DFT results

Compound, System, Functional, Remark, "Lower bound on log10 of the ratio of uptake rates, Mo(110) to Si₃N₄, at 550 °C", "Orders of magnitude by which uptake on Mo(110) is faster than on Si₃N₄ at 550 °C, upper limit"
adsorbate-free Mo(110) against non-crystalline Si₃N₄ with 4.3 NH₂ and 4.3 NH per square nanometre, "initial uptake of MoCl5 after the inhibitor p-toluidine (100 Pa; a layer with a one-molecule gap in each cell wherever it stays), 10 Pa precursor partial pressure", transition-state theory on rev-vdW-DF2//r²SCAN+rVV10 (no better than guessing on published processes), "this method missed its lab check on sticking probabilities; first steps on ideal surfaces, not a film's selectivity; one patch of a glass that a learned potential made; the limits are for a further step that takes 1 s or no time; the slab has a lower form; this approach missed its lab check on selectivity; uptake on Mo(110) may be too high; uptake on Si3N4 may be too high", 0.4, 1.4